Simulation summary

Calculations on aluminum tantalate [C2/m] with DFT-r2SCAN yield a clamped-ion dielectric permittivity ε(∞) of 3.65.
With DFT-r2SCAN, we obtain for LiAuSe [Fddd] a clamped-ion dielectric permittivity ε(∞) of 6.57.
With DFT-r2SCAN, we obtain for La<sub>2</sub>BeO<sub>4</sub> [Pnma] a clamped-ion dielectric permittivity ε(∞) of 3.86, a frequency of the lowest Γ-point optical mode of 40 cm^-1, a frequency of the highest optical mode at the Γ point (LO–TO splitting included) of 852 cm^-1 and a mean polar phonon frequency of 169 cm^-1.
Calculations on Li<sub>4</sub>SrP<sub>2</sub> [R-3m] with DFT-r2SCAN yield a clamped-ion dielectric permittivity ε(∞) of 6.67, a lowest optical phonon frequency of 119 cm^-1, a frequency of the highest optical mode at the Γ point (LO–TO splitting included) of 475 cm^-1 and a Li vibrational wavenumber (in phase with its own images) of 354 cm^-1.
With DFT-r2SCAN, we obtain for Cu<sub>2</sub>ZrSI<sub>4</sub> [I4/m] a clamped-ion dielectric permittivity ε(∞) of 8.68.
With DFT-r2SCAN, we obtain for PbCl2-type barium bromide chloride [Pnma] a clamped-ion dielectric permittivity ε(∞) of 3.33.
Calculations on TlVO3 [Cm] with DFT-r2SCAN yield a clamped-ion dielectric permittivity ε(∞) of 6.29.
Calculations on KAcO<sub>2</sub> [R-3m] with DFT-r2SCAN yield a clamped-ion dielectric permittivity ε(∞) of 3.37, a lowest optical phonon frequency of 80 cm^-1, a frequency of the highest optical mode at the Γ point (LO–TO splitting included) of 462 cm^-1 and a K vibrational wavenumber (in phase with its own images) of 118 cm^-1.
Calculations on Sr<sub>4</sub>Sb<sub>2</sub>O [I4mm] with DFT-r2SCAN yield a clamped-ion dielectric permittivity ε(∞) of 7.15, a frequency of the lowest Γ-point optical mode of 46 cm^-1, a frequency of the highest optical mode at the Γ point (LO–TO splitting included) of 337 cm^-1 and a mean polar phonon frequency of 57 cm^-1.
Calculations on KCuZrSe3 [Cmcm] with DFT-r2SCAN yield a clamped-ion dielectric permittivity ε(∞) of 8.99.
Calculations on K<sub>2</sub>Na<sub>2</sub>Se<sub>3</sub>S<sub>3</sub> [P2<sub>1</sub>] with DFT-r2SCAN yield a clamped-ion dielectric permittivity ε(∞) of 5.43.
With DFT-r2SCAN, we obtain for Li2HPO4 [Pmn21] a clamped-ion dielectric permittivity ε(∞) of 2.35, a frequency of the lowest Γ-point optical mode of 109 cm^-1 and a frequency of the highest optical mode at the Γ point (LO–TO splitting included) of 3513 cm^-1.
Calculations on RbVTeO<sub>6</sub> [P2<sub>1</sub>] with DFT-r2SCAN yield a clamped-ion dielectric permittivity ε(∞) of 4.48, a lowest optical phonon frequency of 39 cm^-1, a frequency of the highest optical mode at the Γ point (LO–TO splitting included) of 971 cm^-1, a maximum refractive index n over all polarization directions of 2.20 and a largest principal value of Z*(V) of 8.80 e.
Calculations on K<sub>2</sub>ZnOsO<sub>6</sub> [Fm-3m] with DFT-r2SCAN yield a clamped-ion dielectric permittivity ε(∞) of 5.14, a frequency of the lowest Γ-point optical mode of 133 cm^-1, a frequency of the highest optical mode at the Γ point (LO–TO splitting included) of 845 cm^-1 and a mean polar phonon frequency of 158 cm^-1.
With DFT-r2SCAN, we obtain for LiY<sub>3</sub>SiSe<sub>6</sub>S [P2<sub>1</sub>] a clamped-ion dielectric permittivity ε(∞) of 7.40.
Calculations on NaLi<sub>2</sub>TaS<sub>4</sub> [I-42m] with DFT-r2SCAN yield a clamped-ion dielectric permittivity ε(∞) of 3.92, a frequency of the lowest Γ-point optical mode of 88 cm^-1, a frequency of the highest optical mode at the Γ point (LO–TO splitting included) of 455 cm^-1 and a mean polar phonon frequency of 185 cm^-1.